formula  space group  case  functional  remark  result
TaWNb₂O₈  Pmmm, no. 47  -  DFT (r2SCAN)  -  average DOS within approximately ±0.4 eV of the Fermi level 0.421 states/eV per atom
MnNbB₄  Pmmm, no. 47  +3% [010] uniaxial strain  MACE-MPA-0 (machine-learned potential)  -  ΔE vs. the undeformed cell 6.355 meV atom⁻¹; uniaxial stress (+ tensile, − compressive) 8.050 GPa
ZrInCN  P4/mmm, no. 123  -  SevenNet-0 (machine-learned potential)  -  heat of formation -0.25 eV/atom
germanium selenide (GeSe)  -  atomically thin sheet  DFT-PBE  -  electron affinity 3.39 eV
K₂TeOF₄  Cmcm, no. 63  -  PBE0@PBE  -  calculated bandgap energy 7.29 eV
BaCsSb₄  Pm, no. 6  -0.5% (100) biaxial strain  DFT-PBE  -  average DOS within approximately ±0.2 eV of the Fermi level 0.293 states/eV per atom; ΔE vs. the undeformed cell 0.200 meV atom⁻¹; average in-plane normal stress (+ tensile, − compressive) -0.165 GPa
ZrMoN2  P-3m1  +0.5% biaxial strain in the (11-20) plane  PET-MAD-S 1.6 (machine-learned potential)  -  ΔE vs. the undeformed cell 0.807 meV atom⁻¹; average in-plane normal stress (+ tensile, − compressive) 2.373 GPa
Sn₃CdO₄  P3m1, no. 156  -  AM05  -  heat of formation -1.09 eV/atom
AlIn₂As₃  I4̄m2, no. 119  -1.2% (110) biaxial strain  PET-OMat-S (machine-learned potential)  -  lowest optical-branch frequency at the BZ center (negative for an imaginary mode) 50.05 cm⁻¹
VZrHfN₃  P3m1, no. 156  -  SCAN  doubtful: it includes the strain energy of another functional's geometry  heat of formation -1.67 eV/atom
AlGa₅P₃As₃  Pmm2, no. 25  -  DFT-PBEsol  -  directionally averaged hole effective mass (harmonic mean) 0.173 m₀; G_VRH 47.10 GPa; E_VRH 117.5 GPa
Co₁₂Mo₂NbTa  P6̄m2, no. 187  -  PET-OMat-S (machine-learned potential)  -  incompressibility 227 GPa